DFT results

With DFT-r2SCAN, we obtain for TiMnGa2 in P4/mmm a formation energy of -0.40 eV per atom. With DFT-r2SCAN, we obtain for Cu3GaS4 in Pmn21, no. 31 a formation energy of -0.50 eV per atom. With DFT-PBEsol, we obtain for Nd4MgIr in F-43m a formation energy of -0.33 eV per atom. Calculations on NdFe5Ga7 in Imm2, no. 44 with DFT-r2SCAN yield a formation energy of -0.26 eV per atom.